Calculated properties

HfWN2 in P-6
functional: r2SCAN
remark: doubtful: it includes the strain energy of another functional's geometry
enthalpy of formation: -1.19 eV atom⁻¹

Ta2AsP in Imm2
functional: PBEsol
bulk elastic modulus: 205 GPa

lead sulfide (PbS2) in I4/mcm, (100) face, t_film = 12.1 Å
functional: PET-MAD-S 1.6 (machine-learned potential)
surface energy per unit area: 0.39 J/m²

TaWMo in Fmm2, (100) surface, 4.8 Å film
functional: r2SCAN
WF: 3.99 eV